Calculated properties

α-quartz SiO₂ in P3₂21, vacancy-S pair (Vac_{O}–S_{O}), charge +1, spin 1/2, about C1 symmetry, nucleus: O with 2 Si at 1.61 to 1.62 Å, 3.19 Å from the atom with the most spin by r2SCAN on HSE06 geometries (remark: this charge is never the stable one; in a test radical the isotropic part was over 25% off the all-electron value) => isotropic ¹⁷O hyperfine coupling a -15.2 MHz, axial ¹⁷O hyperfine coupling b (A∥ = a + 2b) -1.98 MHz
monoclinic HfO2 in P21/c, Sc on Hf's site next to Zr on Hf's site, charge +1, spin 1, about C1 symmetry, nucleus: O with 1 Sc at 2.16 Å and 2 Hf at 2.16 to 2.23 Å, with the most spin by r2SCAN on HSE06 geometries (remark: in a test radical the isotropic part was over 25% off the all-electron value) => isotropic ¹⁷O hyperfine coupling a -41.9 MHz, axial ¹⁷O hyperfine coupling b (A∥ = a + 2b) -53.2 MHz
hexagonal La₂O₃ in P3̄m1, substitutional Ni on the La site, charge +1, spin 2, about Cs symmetry, nucleus: O with 1 Ni at 1.87 Å and 3 La at 2.52 to 2.62 Å, 1.87 Å from the atom with the most spin by DD-PBE0 on HSE06 geometries (remark: a lower, rearranged state exists) => isotropic ¹⁷O hyperfine coupling a -11.5 MHz, axial ¹⁷O hyperfine coupling b (A∥ = a + 2b) 4.17 MHz, quadrupole coupling eQVzz/h of ¹⁷O -3.65 MHz, net spin on the atom (in its Voronoi cell) 0.234 electrons
beta-Ga₂O₃ in C2/m, Zn-Fe pair (Zn_{Ga}–Fe_{Ga}), charge -1, spin 5/2, on the Ga site with 4 O at a mean 1.84 Å and the Ga site with 6 O at a mean 2.00 Å, about C1 symmetry, nucleus: O with 2 Ga at 1.83 Å and 1 Fe at 1.97 Å, 1.97 Å from the atom with the most spin by r2SCAN on HSE06 geometries (remark: in a test radical the isotropic part was over 25% off the all-electron value) => isotropic ¹⁷O hyperfine coupling a -18.1 MHz, axial ¹⁷O hyperfine coupling b (A∥ = a + 2b) -1.89 MHz
cubic Y₂O₃, substitutional Si on the Y site, charge +2, spin 1/2, on the Y site with 6 O at a mean 2.28 Å, about C1 symmetry, nucleus: O with 1 Si at 1.68 Å and 3 Y at 2.48 to 2.78 Å, 2.75 Å from the atom with the most spin by HSE06 => isotropic ¹⁷O hyperfine coupling a -7.71 MHz, axial ¹⁷O hyperfine coupling b (A∥ = a + 2b) -9.70 MHz, quadrupole coupling eQVzz/h of ¹⁷O -3.83 MHz, field-gradient asymmetry η 0.27, net spin on the atom (in its Voronoi cell) 0.053 electrons, net s spin on the atom (in its PAW sphere) 0.001 electrons
alpha-Al₂O₃ in R3̄c, O-Y pair (Oᵢ–Y_{Al}), charge +2, spin 1, about C1 symmetry, nucleus: O with 3 Al at 1.80 to 1.89 Å and 1 Y at 2.21 Å, 2.16 Å from the atom with the most spin by PBEsol on HSE06 geometries => isotropic ¹⁷O hyperfine coupling a -17.7 MHz, axial ¹⁷O hyperfine coupling b (A∥ = a + 2b) -18.3 MHz, quadrupole coupling eQVzz/h of ¹⁷O 2.76 MHz, net spin on the atom (in its Voronoi cell) 0.227 electrons
monoclinic ZrO₂ in P2₁/c, O-Nb pair (Oᵢ–Nb_{Zr}), charge -2, spin 1/2, about C1 symmetry, nucleus: O with 1 Nb at 2.04 Å, 3 Zr at 2.14 to 2.85 Å and 1 O at 2.32 Å, 2.04 Å from the atom with the most spin by PBEsol on HSE06 geometries => isotropic ¹⁷O hyperfine coupling a 0.79 MHz, axial ¹⁷O hyperfine coupling b (A∥ = a + 2b) -4.06 MHz, quadrupole coupling eQVzz/h of ¹⁷O -1.82 MHz, net spin on the atom (in its Voronoi cell) 0.027 electrons
HfZrO₄ in Pc, Ti-La pair (Ti_{Hf}–La_{Zr}), polar orthorhombic phase, Hf and Zr in alternate (001) planes, charge 0, spin 1/2, about C1 symmetry, nucleus: O with 2 Zr at 2.04 to 2.17 Å and 1 Hf at 2.13 Å, 2.71 Å from the atom with the most spin by PBEsol on HSE06 geometries (remark: a lower, rearranged state exists) => isotropic ¹⁷O hyperfine coupling a -1.21 MHz, axial ¹⁷O hyperfine coupling b (A∥ = a + 2b) -4.74 MHz, quadrupole coupling eQVzz/h of ¹⁷O 1.17 MHz, net spin on the atom (in its Voronoi cell) 0.029 electrons
HfSiO4 in I41/amd, La on Hf's site, charge 0, spin 1/2, about C1 symmetry, nucleus: O with 1 Si at 1.59 Å, 1 Hf at 2.11 Å and 1 La at 2.45 Å, 2.41 Å from the atom with the most spin by PBEsol on HSE06 geometries (remark: the defect's images may have set the spin's place) => isotropic ¹⁷O hyperfine coupling a -2.84 MHz, axial ¹⁷O hyperfine coupling b (A∥ = a + 2b) -18.0 MHz, quadrupole coupling eQVzz/h of ¹⁷O 3.49 MHz, net spin on the atom (in its Voronoi cell) 0.108 electrons
anatase TiO2 in I41/amd, Mn on Ti's site, charge -1, spin 2, about D2d symmetry, nucleus: O with 1 Mn at 1.90 Å and 2 Ti at 1.95 Å, 1.9 Å from the atom with the most spin, mean of 2 alike by DD-PBE0 on HSE06 geometries => isotropic ¹⁷O hyperfine coupling a -0.52 MHz, axial ¹⁷O hyperfine coupling b (A∥ = a + 2b) 2.10 MHz, quadrupole coupling eQVzz/h of ¹⁷O 2.62 MHz, net spin on the atom (in its Voronoi cell) 0.002 electrons